First-principles data

a 5-atom Ni cluster on α-cristobalite SiO2(101) with 2.4 OSiMe3 and 2.4 OH per nm², lowest heaped or upright form | r2SCAN+rVV10 (remark: may include a change of the surface itself; an atom lies within the surface) | shortest Ni-Ni distance within the cluster 2.20 Å | shortest distance to a surface H atom 1.82 Å | net Bader charge on the cluster 0.20 e | net Hirshfeld spin moment on the cluster 4.0 μB | adhesion energy against the free cluster frozen in this shape (positive if bound) 2.54 eV